First-principles data

formula & symmetry & system & method & result \\
\hline
tetragonal SrPdRhGe$_2$ & I$\bar{4}$m2 & neutral Ge antisite on the Pd site (GePd), supercell size: 25 atoms & r2SCAN+rVV10 & density of states within about 0.4 eV of the Fermi level 0.502 states/eV per atom \\
cubic Cs$_2$TlMnCl$_6$ & Fm$\bar{3}$m & neutral Tl antisite on the Cs site (TlCs), supercell size: 40 atoms & HSE06 hybrid DFT & density of states within about 0.4 eV of the Fermi level 0.142 states/eV per atom; spin polarisation near the Fermi level 85.63 %; net spin moment of the cell 16 μB; largest spin moment on one atom 4.249 μB \\
orthorhombic LaCoPdSb$_2$ & Cmme & Ni atom occupying a Co lattice site (NiCo), substituted fraction x = 1/6 & DFT (PBEsol) & density of states within about 0.4 eV of the Fermi level 0.502 states/eV per atom \\
hexagonal Zr$_5$GeSb$_3$ & P6$_3$/mcm & - & TM & density of states within about 0.4 eV of the Fermi level 0.479 states/eV per atom \\
tetragonal ordered In$_{2.5}$Ga$_{0.5}$S$_4$ & I$\bar{4}$ & neutral vacancy on the In sublattice (VIn) (6-fold site), supercell size: 28 atoms & DFT (PBEsol) & density of states within about 0.4 eV of the Fermi level 0.129 states/eV per atom \\
orthorhombic LaRhNiP$_2$ & Cmme & Co atom occupying a Ni lattice site (CoNi), substituted fraction x = 1/6 & DFT (PBEsol) & density of states within about 0.4 eV of the Fermi level 0.444 states/eV per atom \\
tetragonal Sc$_4$Ru$_3$Pd & P4/mmm & - & DFT (PBEsol) & density of states within about 0.4 eV of the Fermi level 0.590 states/eV per atom \\
orthorhombic Ba$_2$Pd$_4$SnSb$_3$ & C222 & Ni atom occupying a Pd lattice site (NiPd) (site 2 of 3), substituted fraction x = 1/12 & DFT (PBEsol) & density of states within about 0.4 eV of the Fermi level 0.528 states/eV per atom \\
orthorhombic ZrTaNb$_4$W$_2$S$_{16}$ & Amm2 & - & GFN1-xTB (tight binding) & density of states within about 0.4 eV of the Fermi level 0.704 states/eV per atom; energy of mixing from TaNb2WS8 and ZrNb2WS8 in the Pmm2 structure -24.00 meV/atom \\
trigonal TaSn$_4$S$_6$Se$_4$ & P3m1 & P atom occupying a S lattice site (PS) (site 6 of 6), substituted fraction x = 1/18 & r2SCAN meta-GGA & density of states within about 0.4 eV of the Fermi level 0.287 states/eV per atom \\
AgGaTe2 & R3m & S substituting for Te (next to 1 Ag and 3 Ga), 1 in 14 & r2SCAN-L & density of states within about 0.4 eV of the Fermi level 0.282 states/eV per atom \\
Au3Ag3In2 & P3m1 & neutral Ag-on-In antisite (next to 3 Ag and 6 In), 32-atom cell & TM & density of states within about 0.4 eV of the Fermi level 0.313 states/eV per atom \\
In4BiTe3 & I4/mmm & neutral Te vacancy (site 2 of 2), 32-atom cell & AM05 & density of states within about 0.4 eV of the Fermi level 0.383 states/eV per atom \\
trigonal Pt$_2$Al$_3$ & P$\bar{3}$m1 & Mo atom occupying a Pt lattice site (MoPt), substituted fraction x = 1/18 & DFT (PBEsol) & density of states within about 0.4 eV of the Fermi level 0.285 states/eV per atom \\
Sr2Ni4AlGe3 & P-4m2 & neutral Ge vacancy (4-fold site), 30-atom cell & r2SCAN meta-GGA & density of states within about 0.4 eV of the Fermi level 0.656 states/eV per atom \\
ZrVSe4 & P2/m & - & r2SCAN+SOC & density of states within about 0.4 eV of the Fermi level 0.436 states/eV per atom; largest spin moment on one atom 1.466 μB; largest orbital moment on one atom, in size 0.023 μB \\